The (010) surface plane of IrV2Te6 (No. 12) (5.9 Å film) was studied in DFT-PBEsol, where its γ_surf equals 0.8 J m-2. A neutral V_Pd center in Pd2Co (No. 139) (27-atom cell) was studied in DFT (r2SCAN), where its density of states within about 0.4 eV of the Fermi energy equals 0.748 states/eV per atom, its spin polarisation near the Fermi level equals -62.10 %, its net spin magnetization integrated over the cell equals 24.31 Bohr magnetons and its highest spin magnetic moment among all atomic sites equals 2.276 Bohr magnetons. Within r2SCAN+D3(BJ)-ATM, a neutral V_Lu center in monoclinic W2LuKO8 (48-atom cell) is found to have a net spin magnetization integrated over the cell of 3 Bohr magnetons and a highest spin magnetic moment among all atomic sites of 0.667 Bohr magnetons. CoFe5 (No. 164) was studied in hybrid DFT (HSE06), where its calculated VBM–CBM gap equals 0.0 eV. Within r2SCAN+D3(BJ), a neutral Cu_i center in ZrHf2S3Se3 (No. 157) (27-atom cell) (remark: doubtful) is found to have a net spin magnetization integrated over the cell of 0.463 Bohr magnetons and a highest spin magnetic moment among all atomic sites of 0.042 Bohr magnetons. Within hybrid DFT (HSE06), In8ZnAg3 (No. 221) (remark: doubtful: it includes the strain energy of another functional's geometry) is found to have a heat of formation of 0.0 eV atom⁻¹. Zr4NS (I41md) was studied in r2SCAN+SOC, where its density of states within about 0.4 eV of the Fermi energy equals 0.491 states/eV per atom. Ga6Y6Se2S (No. 12) was studied in PET-MAD-S 1.6 (machine-learned potential), where its heat of formation equals -1.4 eV atom⁻¹. Within r2SCAN+SOC, the (100) surface plane of SnAuPd4 (No. 12) (16.7 Å film) is found to have a WF of 4.5 eV. Within DFT (LDA), a 2D sheet of Sb2S3 (No. 11) (3 layers) is found to have a hole effective mass m_h* harmonically averaged over directions of 1.060 m_e. A B_N center (next to 2 Ti and 4 Zr) in TiZr4HfN6 (No. 6) (1 in 12) was studied in r2SCAN+D3(BJ), where its density of states within about 0.4 eV of the Fermi energy equals 0.318 states/eV per atom. Au9MnMg2 (No. 123) was studied in r2SCAN+rVV10 (remark: doubtful), where its density of states within about 0.4 eV of the Fermi energy equals 0.290 states/eV per atom.